DFT results

| Compound | Symmetry | Case | Functional | Minimum Zr–As interatomic distance in charge state +1 [Å] | Distance of the Zr atom from the lattice site, charge +1 [Å] | Minimum Zr–As interatomic distance in charge state 0 [Å] | Distance of the Zr atom from the lattice site, charge 0 [Å] |
|---|---|---|---|---|---|---|---|
| CuAu-ordered GaAlAs2 | P-4m2 | substitutional zirconium impurity at the gallium site, alloy with ordered site occupancies | r²SCAN | 2.60 | 0.05 | 2.62 | 0.03 |